Calculated properties

Task: estimate the ωB97M-V//ωB97X-D3(BJ) result for the reactant complex of the gas-phase reaction Ru(acac)2(CO) + SiH3NHSiH3 → RuH(N(SiH3)2)(acac)2(CO) (singlet; second reactant: a molecular model of an imide bridge; surface modeled: silicon nitride; acac: acetylacetonate) (remark: not checked against measurements).
Answer: enthalpy relative to the separated reactants at 298 K -106.5 kJ mol⁻¹

Q: What does LAK on r2SCAN geometries give for an O atom (neighbours Ga at 1.85 Å (which has 4 O), Ga at 1.85 Å (4 O), Ga at 1.97 Å (5 O); 2.5 Å from the defect) at an O vacancy (charge 0; the missing O was bonded to 3 Ga; nearest metals Ga at 1.5 Å, Ga at 2.0 Å, Ga at 2.1 Å, In at 3.5 Å and Ga at 3.7 Å) in amorphous In-Ga oxide (In:Ga = 1:5) (remark: such values missed their lab check; a learned potential made the glass; the sign means little, as η is near 1)?
A: The ¹⁷O quadrupolar coupling constant C_Q is 5.38 MHz and the electric field gradient asymmetry parameter is 0.97.

Task: estimate the ωB97M-V/C-PCM//B3LYP-D4 result for the oxidation of the Ge–H bond in the SiGe cluster model Ge(GeH$_{3}$)(SiH$_{3}$)$_{2}$–H by HO$_{2}$⁻ in water (3 further explicit waters, etchant at 1 mol/L, one-step oxidation) (remark: this method missed its lab check; probably too high, as this functional overestimates saddles with a long O-O bond; ωB97M-V's barriers for Ge and SiGe are far above those from measured etch rates).
Answer: Gibbs free energy of activation ΔG‡ at 25 °C for the greatest climb from the reactants or any previously reached minimum 139.4 kJ mol⁻¹ and log10 of the reaction rate per bond in 1/s from the Eyring equation at 25 °C with 1 M etchant -11.6

Task: estimate the harmonic transition-state theory on r2SCAN+rVV10//rev-vdW-DF2 result for the reaction (Cp)* → cyclo[CCHCHCHCH]* + H* on Ni-terminated δ-Ni2Si(100) (axes b < a < c) precovered with 15.3 Si per nm² (1.05 nm² cell) (remark: the same calculation in rev-vdW-DF2 missed its lab check on clean surfaces' barriers; the barrier may be too high, as the path starts above the reactants' lowest state).
Answer: 300 °C reverse rate constant per site at unit coverages, log10(k/s⁻¹) 0.5

Q: What does r2SCAN+rVV10+SOC give for As_Se in free-standing monolayer 1T-SnSe$_{2}$ (remark: the same atoms are lower as another defect; one charge is never the lowest in HSE06 (negative U); such values missed their lab check)?
A: The transition level ε(0/+) measured from the VBM is 0.62 eV, the transition level ε(0/+) measured down from the CBM is 0.46 eV and the ε(+1/0) vs. vacuum is -5.68 eV.

Task: estimate the LAK on r2SCAN geometries result for GaSb (F-43m) with In on 3.12% of the Ga sites (5.5×10²⁰ cm⁻³) (periodic array of neutral dopants, at the undoped r2SCAN+rVV10 lattice, no spin-orbit coupling) (remark: not checked against measurements).
Answer: energy of the L valley above the CBM (undoped) 0.126 eV, change in L-valley energy upon doping, measured from the conduction band edge -0.008 eV, Δ-valley energy at 0.81 Γ–X relative to the CBM (undoped) 0.455 eV and Δ(E$_{valley}$ − E$_{c}$), doped minus undoped, for the CB valley at 0.81 of Γ→X -0.016 eV

Q: What does r2SCAN+rVV10 give for the nonpolar orthorhombic Pbcn polymorph of HfO$_{2}$ at cation fractions of 6.25% Ba and 12.5% Nb (stress-free, one quasi-random Hf26Nb4Ba2O64 cell)?
A: The Q$_{Bader}$(Nb), mean is 2.88 e, the Q$_{Bader}$(Hf), mean is 2.73 e, the Q$_{Bader}$(Ba), mean is 1.57 e and the Q$_{Bader}$(O), mean is -1.34 e.

Q: What does HSEsol give for a substitutional Y impurity at the Hf site paired with a substitutional La impurity at the Hf site in zircon-type hafnium silicate (in its lowest form at each charge) (remark: not checked against measurements)?
A: The transition level ε(-/0) measured from the VBM is 0.47 eV, the pressure coefficient of the (0/-1) charge transition level with respect to the valence band edge is -3 meV/GPa and the pressure coefficient of E$_{C}$ − ε(0/-1) is 26 meV/GPa.

Q: What does HSE give for a substitutional Sc impurity at the Si site paired with a substitutional B impurity at the Si site in 4H-silicon carbide (No. 186) (4H polytype, charge -1, spin 1/2, on the hexagonal site of Si and the quasi-cubic site of Si, about Cs symmetry, nucleus: B with 4 C at 1.69 to 1.82 Å, part of the defect, 1.69 Å from the atom with the most spin) (remark: in a test radical the isotropic part was over 25% off the all-electron value)?
A: The a$_{iso}$(¹¹B) is -22.3 MHz and the dipolar hyperfine coupling T of ¹¹B (A∥ = a$_{iso}$ + 2T) is 1.59 MHz.

Task: estimate the GGA-PBEsol result for Si on a lattice site paired with P on a lattice site in diamond-cubic germanium (at the measured lattice, charge +1, C3v symmetry, local vibrational mode: the 3rd highest of 3, 2-fold degenerate).
Answer: ω$_{harm}$ (64-site cell, 1 k-point) 322 cm-1

Q: What does r2SCAN+rVV10//rev-vdW-DF2 give for the reaction Ru(CH2CHCH2)2(cod)* → Ru(cyclo[CCH2CH2CHCHCH2CH2CH])(CH2CHCH2)2* + H* on Ru(0001) precovered with 7.5 NH per nm² (1.59 nm² cell, cod: 1,5-cyclooctadiene) (remark: the same calculation in rev-vdW-DF2 missed its lab check on clean surfaces' barriers; the layer has a lower arrangement that the search missed; it binds differently on the clean surface)?
A: The E$_{TS}$(covered) − E$_{TS}$(clean), both relative to the gas phase is 1.35 eV.

Q: What does RPBE on r2SCAN geometries give for Re interstitial migration in titanium monosilicide (No. 62) (axes b < c < a) (remark: not checked against measurements)?
A: The migration barrier E$_{m}$ (∥ [010]) is 1.14 eV, the 3D migration barrier is 1.60 eV, the highest saddle-point energy along the Re diffusion path relative to bulk Re is 5.88 eV, the relative energy of the true interstitial configuration, referenced to the most stable configuration with the atom on a host site is 0.20 eV and the activation energy for migration as a true interstitial, with no stop on a host atom's site is 0.93 eV.